Computed values

| formula | space group | functional | calculated electronic band gap [eV] |
|---|---|---|---|
| CoO12Sc6 | R-3 | PBEsol | 0.00 |
| AlSbTeZn | R3m | LC-ωPBE | 6.38 |